## AlFeRuMn (R3m), neutral iron-site vacancy, 32-atom cell
DFT-r2SCAN results
remark: doubtful
DOS within ~0.4 eV of EF: 0.693 states/eV per atom
spin polarization near the Fermi level: -2.22 %
total spin moment ms of the cell: 0.895 μ_B
highest spin magnetic moment among all atomic sites: 3.172 μ_B

## CoIr2 (C2/m), manganese atom occupying a cobalt lattice site, 16.7% Mn
DFT-PBEsol results
DOS within ~0.4 eV of EF: 1.227 states/eV per atom
spin polarization near the Fermi level: 2.65 %
total spin moment ms of the cell: 8.716 μ_B
highest spin magnetic moment among all atomic sites: 2.067 μ_B

## SrCa2Al (P4/mmm), neutral Sr vacancy, 32-atom cell
DFT-r2SCAN results
DOS within ~0.4 eV of EF: 0.903 states/eV per atom

## NbTa2Hf3C6 (P-1), boron atom occupying a carbon lattice site (next to 3 Hf, 2 Nb and 1 Ta), 1 in 12
r2SCAN+SOC results
DOS within ~0.4 eV of EF: 0.258 states/eV per atom

## InPt2MgBa (I-4m2), cadmium atom occupying an indium lattice site, 1 in 5
DFT-HSE06 results
DOS within ~0.4 eV of EF: 0.394 states/eV per atom

## GaZn3Ni4 (Pmma), neutral nickel-site vacancy (site 2 of 2), 32-atom cell
HSEsol results
DOS within ~0.4 eV of EF: 0.292 states/eV per atom

## ScPt2Si2 (P4/nmm), Sb substituting for Si (4-fold site), 1 in 16
r2SCAN+rVV10 results
DOS within ~0.4 eV of EF: 0.400 states/eV per atom

## Zn4Ni3 (P6_3/m), neutral carbon at an interstitial site, 28-atom cell
DFT-r2SCAN results
DOS within ~0.4 eV of EF: 0.457 states/eV per atom

## ordered PdSe0.5S1.5 (P2_1)
DFT-PBEsol results
DOS within ~0.4 eV of EF: 0.178 states/eV per atom

## Sn4Sr (C2/c)
HISS results
DOS within ~0.4 eV of EF: 0.395 states/eV per atom

## ZrCu9Zn2 (C2/m), neutral Zr-on-Zn antisite, 36-atom cell
DFT (LDA) results
DOS within ~0.4 eV of EF: 0.468 states/eV per atom

## Fr2CrSe2 (Ibam), Bi substituting for Cr, 1 in 6
DFT-PBEsol results
DOS within ~0.4 eV of EF: 0.417 states/eV per atom
total spin moment ms of the cell: 21 μ_B
highest spin magnetic moment among all atomic sites: 3.686 μ_B

## Mg3Si2 (P4/mbm)
AM05 results
DOS within ~0.4 eV of EF: 0.290 states/eV per atom

## CoIr2Sc3 (P-3m1), zirconium atom occupying a scandium lattice site (next to 1 Co and 7 Ir), 16.7% Zr
DFT-r2SCAN results
DOS within ~0.4 eV of EF: 0.289 states/eV per atom
total spin moment ms of the cell: 1.587 μ_B
highest spin magnetic moment among all atomic sites: 1.392 μ_B

## famatinite-type Cu3AsSe4, bromine atom occupying a selenium lattice site, 1 in 16
DFT-HSE06 results
DOS within ~0.4 eV of EF: 0.238 states/eV per atom

## AlCu5Pt6 (C2/m)
WC results
DOS within ~0.4 eV of EF: 0.649 states/eV per atom

## MoAl5 (P6322), Li substituting for Al (site 2 of 3), 2.5% Li
AM05 results
DOS within ~0.4 eV of EF: 0.238 states/eV per atom

## Nb2BAs (P6_3/mmc), phosphorus atom occupying an arsenic lattice site, 1 in 8
r2SCAN+SOC results
DOS within ~0.4 eV of EF: 0.279 states/eV per atom

## Rh3Fe2Cr (Cmmm)
DFT-PBEsol results
remark: doubtful
DOS within ~0.4 eV of EF: 1.108 states/eV per atom
spin polarization near the Fermi level: -12.33 %
modulus of rigidity (Hill average): 121.1 GPa
Young's modulus E in the Hill approximation: 305.8 GPa
highest spin magnetic moment among all atomic sites: 2.666 μ_B
Poisson's ratio (Voigt–Reuss–Hill average): 0.263

## Al4Ni3Pt (I4/mmm), tin atom occupying an aluminum lattice site, 1 in 16
vdW-DF2 results
DOS within ~0.4 eV of EF: 0.409 states/eV per atom

## MnBi2Pd3O8 (P-1)
DFT-HSE06 results
DOS within ~0.4 eV of EF: 0.019 states/eV per atom
highest spin magnetic moment among all atomic sites: 2.843 μ_B

## Ni2PdSi4 (R-3m)
r2SCAN+SOC results
remark: doubtful
DOS within ~0.4 eV of EF: 0.244 states/eV per atom

## Au3CuSn4 (P-3m1), Sb substituting for Sn (site 1 of 4), 1 in 24
DFT-r2SCAN results
DOS within ~0.4 eV of EF: 0.344 states/eV per atom

## ZrTi2Te6 (P-31m)
r2SCAN+rVV10 results
DOS within ~0.4 eV of EF: 0.417 states/eV per atom